First-principles data

Calculations on Ta on Hf's site in HfO2 (Pca21) (charge -2, spin 1/2, about C1 symmetry) with DD-PBE0 on HSE06 geometries (remark: this charge is never the stable one; the electron may be partly the host's own) yield a net spin on all the Hf atoms of 0.12 electrons, a net spin on all the O atoms of 0.26 electrons and a net spin on all the Ta atoms of 0.63 electrons.